Computed values

At the r²SCAN level, lanthanum oxyfluoride in #216 shows a mean La Bader volume of 18.1 Å3, a mean O Bader volume of 16.6 Å3 and a mean F Bader volume of 12.6 Å3. According to r²SCAN, gadolinium bismuth oxide (Gd₂Bi₂O₇) in #227 has a mean Gd Bader volume of 15.0 Å3, a mean Bi Bader volume of 15.8 Å3 and a mean O Bader volume of 14.4 Å3. At the r2SCAN+U level, potassium plutonium bromide (KPuBr₅) in #15 shows a mean K Bader volume of 23.3 Å3, a mean Pu Bader volume of 19.5 Å3 and a mean Br Bader volume of 42.4 Å3. At the r²SCAN level, Zr₂Pt₃Ga₅ intermetallic in #36 shows a mean Zr Bader volume of 14.4 Å3, a mean Pt Bader volume of 23.3 Å3 and a mean Ga Bader volume of 14.1 Å3. At the r²SCAN level, YMg₁₄Nb intermetallic in #38 shows a mean Y Bader volume of 21.9 Å3, a mean Mg Bader volume of 19.4 Å3 and a mean Nb Bader volume of 72.8 Å3. According to r²SCAN, C₂InSbSc₄ in #187 has a mean Sc Bader volume of 10.9 Å3, a mean In Bader volume of 34.1 Å3, a mean C Bader volume of 18.3 Å3 and a mean Sb Bader volume of 31.8 Å3. According to r2SCAN+rVV10, Mg₄In₃Bi₂ intermetallic in #2 has a mean Mg Bader volume of 9.0 Å3, a mean In Bader volume of 33.7 Å3 and a mean Bi Bader volume of 43.3 Å3. At the r²SCAN level, ScNi₃Cu₂ intermetallic in #191 shows a mean Sc Bader volume of 11.1 Å3, a mean Ni Bader volume of 13.6 Å3 and a mean Cu Bader volume of 12.8 Å3.